First-principles data

Sc-doped m-HfO<sub>2</sub> (P21/c), 6.25 cat% Sc, with 1.56% compensating O vacancies, film constrained in plane to the (111) net of the polar phase, biaxially strained by -3%, own lowest-energy orientation, alloy modeled by one Hf<sub>30</sub>Sc<sub>2</sub>O<sub>63</sub> SQS by r2SCAN+rVV10 (remark: not checked against measurements; the monoclinic phase is strongly distorted) => energy relative to the polar orthorhombic Pca2_1 film -12.3 meV per formula unit
tetragonal (P42/nmc) ZrO2 with In on 6.25% of the cation sites and compensating vacancies on 1.56% of the O sites, clamped to the polar phase's (111) plane at +2% biaxial strain, in its own lowest orientation, one quasi-random Zr30In2O63 cell by LDA (remark: the same calculation in r2SCAN+rVV10 missed its lab check; the tetragonal cell is distorted, and is tetragonal only on average) => energy relative to the polar orthorhombic Pca2_1 film -6.0 meV per formula unit
polar orthorhombic (Pca21) ZrO2, clamped to the polar phase's (011) plane at 0% biaxial strain, in its own lowest orientation by r2SCAN+rVV10 (remark: not checked against measurements) => energy relative to the polar orthorhombic Pca2_1 film 0.0 meV per formula unit
tetragonal P42/nmc HfO<sub>2</sub> with Ti substituting 12.5% of the cations, film constrained in plane to the (001) net of the polar phase, biaxially strained by +2%, own lowest-energy orientation, alloy modeled by one Hf<sub>28</sub>Ti<sub>4</sub>O<sub>64</sub> SQS by PBEsol (remark: the same calculation in r2SCAN+rVV10 missed its lab check; the tetragonal cell is distorted, and is tetragonal only on average) => energy relative to the polar orthorhombic Pca2_1 film 10.0 meV per formula unit
tetragonal (P42/nmc) HfO2 with Y on 6.25% of the cation sites and compensating vacancies on 1.56% of the O sites, clamped to the polar phase's (001) plane at -2% biaxial strain, in its own lowest orientation, one quasi-random Hf30Y2O63 cell by HSE06 on r2SCAN+rVV10 geometries (remark: the same calculation in r2SCAN+rVV10 missed its lab check) => energy relative to the polar orthorhombic Pca2_1 film 27.7 meV per formula unit
lanthanum-doped tetragonal ZrO<sub>2</sub> (space group P42/nmc) with La on 6.25% of its cation sites and compensating vacancies on 1.56% of its O sites, film constrained in plane to the (111) net of the polar phase, biaxially strained by -3%, own lowest-energy orientation, alloy modeled by one Zr<sub>30</sub>La<sub>2</sub>O<sub>63</sub> SQS by r2SCAN+rVV10 (remark: this method missed its lab check; the tetragonal cell is distorted, and is tetragonal only on average) => energy relative to the polar orthorhombic Pca2_1 film -60.6 meV per formula unit
In-doped polar orthorhombic HfO<sub>2</sub> (Pca2₁) with In on 6.25% of cation sites and charge-compensating vacancies on 1.56% of O sites, film constrained in plane to the (111) net of the polar phase, biaxially strained by -2%, own lowest-energy orientation, alloy modeled by one Hf<sub>30</sub>In<sub>2</sub>O<sub>63</sub> SQS by HSE06 on r2SCAN+rVV10 geometries (remark: not checked against measurements) => energy relative to the polar orthorhombic Pca2_1 film -0.2 meV per formula unit
Er-doped m-Hf<sub>0.5</sub>Zr<sub>0.5</sub>O<sub>2</sub> (P21/c), 6.25 cat% Er, with 1.56% compensating O vacancies, film constrained in plane to the (111) net of the polar phase, biaxially strained by +2%, own lowest-energy orientation, alloy modeled by one Hf<sub>15</sub>Zr<sub>15</sub>Er<sub>2</sub>O<sub>63</sub> SQS by LDA (remark: not checked against measurements) => energy relative to the polar orthorhombic Pca2_1 film -2.6 meV per formula unit
Er:ZrO<sub>2</sub> in the antipolar Pbca phase, 6.25 cation% Er, with compensating V_O on 1.56% of O sites, film constrained in plane to the (111) net of the polar phase, biaxially strained by -2%, own lowest-energy orientation, alloy modeled by one Zr<sub>30</sub>Er<sub>2</sub>O<sub>63</sub> SQS by HSE06 on r2SCAN+rVV10 geometries (remark: not checked against measurements) => energy relative to the polar orthorhombic Pca2_1 film -4.1 meV per formula unit
Er:HfO<sub>2</sub> in the antipolar Pbca phase, 6.25 cation% Er, with compensating V_O on 1.56% of O sites, film constrained in plane to the (001) net of the polar phase, biaxially strained by -2%, own lowest-energy orientation, alloy modeled by one Hf<sub>30</sub>Er<sub>2</sub>O<sub>63</sub> SQS by r2SCAN (remark: not checked against measurements) => energy relative to the polar orthorhombic Pca2_1 film -39.5 meV per formula unit
Mg-doped polar orthorhombic ZrO<sub>2</sub> (Pca2₁) with Mg on 6.25% of cation sites and charge-compensating vacancies on 3.12% of O sites, film constrained in plane to the (001) net of the polar phase, biaxially strained by +2%, own lowest-energy orientation, alloy modeled by one Zr<sub>30</sub>Mg<sub>2</sub>O<sub>62</sub> SQS by HSE06 on r2SCAN+rVV10 geometries (remark: not checked against measurements) => energy relative to the polar orthorhombic Pca2_1 film -16.5 meV per formula unit
monoclinic P21/c ZrO<sub>2</sub> with 3.12% anion-site N doping and 1.56% of O sites vacant for charge compensation, in-plane lattice fixed to that of the (001)-oriented polar phase under 0% biaxial strain, own lowest-energy orientation, Zr<sub>32</sub>O<sub>61</sub>N<sub>2</sub> supercell by r2SCAN (remark: not checked against measurements) => energy relative to the polar orthorhombic Pca2_1 film -48.7 meV per formula unit
Be:ZrO<sub>2</sub> in the antipolar Pbca phase, 3.12 cation% Be, with compensating V_O on 1.56% of O sites, film constrained in plane to the (111) net of the polar phase, biaxially strained by 0%, own lowest-energy orientation, alloy modeled by one Zr<sub>31</sub>BeO<sub>63</sub> SQS by r2SCAN (remark: not checked against measurements) => energy relative to the polar orthorhombic Pca2_1 film -3.9 meV per formula unit
Sr:ZrO<sub>2</sub> in the antipolar Pbca phase, 6.25 cation% Sr, with compensating V_O on 3.12% of O sites, film constrained in plane to the (111) net of the polar phase, biaxially strained by 0%, own lowest-energy orientation, alloy modeled by one Zr<sub>30</sub>Sr<sub>2</sub>O<sub>62</sub> SQS by PBEsol (remark: not checked against measurements) => energy relative to the polar orthorhombic Pca2_1 film -18.7 meV per formula unit
Al:ZrO<sub>2</sub> in the antipolar Pbca phase, 12.5 cation% Al, with compensating V_O on 3.12% of O sites, film constrained in plane to the (111) net of the polar phase, biaxially strained by 0%, own lowest-energy orientation, alloy modeled by one Zr<sub>28</sub>Al<sub>4</sub>O<sub>62</sub> SQS by LDA (remark: not checked against measurements; the polar phase is strongly distorted) => energy relative to the polar orthorhombic Pca2_1 film 27.4 meV per formula unit
polar orthorhombic (Pca21) ZrO2 with Ti on 12.5% of the cation sites, clamped to the polar phase's (111) plane at +2% biaxial strain, in its own lowest orientation, one quasi-random Zr28Ti4O64 cell by HSE06 on r2SCAN+rVV10 geometries (remark: not checked against measurements; the polar phase is strongly distorted; the best-oriented polar phase is strongly distorted) => energy relative to the polar orthorhombic Pca2_1 film 0.0 meV per formula unit
lanthanum and tantalum co-doped ZrO<sub>2</sub>, monoclinic P21/c polymorph, 6.25% and 6.25% of cation sites respectively, film constrained in plane to the (001) net of the polar phase, biaxially strained by -2%, own lowest-energy orientation, alloy modeled by one Zr<sub>28</sub>La<sub>2</sub>Ta<sub>2</sub>O<sub>64</sub> SQS by r2SCAN+rVV10 (remark: not checked against measurements) => energy relative to the polar orthorhombic Pca2_1 film -6.4 meV per formula unit
monoclinic polymorph of Hf<sub>0.5</sub>Zr<sub>0.5</sub>O<sub>2</sub> (space group P21/c), film constrained in plane to the (011) net of the polar phase, biaxially strained by -2%, own lowest-energy orientation, alloy modeled by one Hf<sub>16</sub>Zr<sub>16</sub>O<sub>64</sub> SQS by r2SCAN+rVV10 (remark: not checked against measurements) => energy relative to the polar orthorhombic Pca2_1 film -34.4 meV per formula unit
Hf<sub>0.5</sub>Zr<sub>0.5</sub>O<sub>2</sub> with the monoclinic P21/c structure and 12.5% cationic substitution by Ti, film constrained in plane to the (111) net of the polar phase, biaxially strained by +2%, own lowest-energy orientation, alloy modeled by one Hf<sub>14</sub>Zr<sub>14</sub>Ti<sub>4</sub>O<sub>64</sub> SQS by LDA (remark: not checked against measurements) => energy relative to the polar orthorhombic Pca2_1 film -20.5 meV per formula unit
lanthanum-doped tetragonal HfO<sub>2</sub> (space group P42/nmc) with La on 6.25% of its cation sites and compensating vacancies on 1.56% of its O sites, film constrained in plane to the (111) net of the polar phase, biaxially strained by -3%, own lowest-energy orientation, alloy modeled by one Hf<sub>30</sub>La<sub>2</sub>O<sub>63</sub> SQS by r2SCAN+rVV10 (remark: this method missed its lab check; the tetragonal cell is distorted, and is tetragonal only on average) => energy relative to the polar orthorhombic Pca2_1 film -10.3 meV per formula unit
non-polar orthorhombic (Pbcn) HfO2 with Gd on 6.25% of the cation sites and compensating vacancies on 1.56% of the O sites, clamped to the polar phase's (111) plane at +3% biaxial strain, in its own lowest orientation, one quasi-random Hf30Gd2O63 cell by HSE06 on r2SCAN+rVV10 geometries (remark: not checked against measurements) => energy relative to the polar orthorhombic Pca2_1 film 5.4 meV per formula unit
La/Ta co-substituted Pca2₁ Hf<sub>0.5</sub>Zr<sub>0.5</sub>O<sub>2</sub> (La on 6.25% of cation sites, Ta on 6.25% of cation sites), film constrained in plane to the (001) net of the polar phase, biaxially strained by -2%, own lowest-energy orientation, alloy modeled by one Hf<sub>14</sub>Zr<sub>14</sub>La<sub>2</sub>Ta<sub>2</sub>O<sub>64</sub> SQS by PBEsol (remark: not checked against measurements) => energy relative to the polar orthorhombic Pca2_1 film -21.4 meV per formula unit
N-doped Pca2₁ Hf<sub>0.5</sub>Zr<sub>0.5</sub>O<sub>2</sub> with N substituting on 3.12% of the anion sublattice and compensating O vacancies on 1.56% of O sites, film constrained in plane to the (001) net of the polar phase, biaxially strained by 0%, own lowest-energy orientation, alloy modeled by one Hf<sub>16</sub>Zr<sub>16</sub>O<sub>61</sub>N<sub>2</sub> SQS by r2SCAN+rVV10 (remark: not checked against measurements) => energy relative to the polar orthorhombic Pca2_1 film 0.0 meV per formula unit
lutetium-doped tetragonal ZrO<sub>2</sub> (space group P42/nmc) with Lu on 6.25% of its cation sites and compensating vacancies on 1.56% of its O sites, film constrained in plane to the (111) net of the polar phase, biaxially strained by -2%, own lowest-energy orientation, alloy modeled by one Zr<sub>30</sub>Lu<sub>2</sub>O<sub>63</sub> SQS by LDA (remark: the same calculation in r2SCAN+rVV10 missed its lab check) => energy relative to the polar orthorhombic Pca2_1 film -33.5 meV per formula unit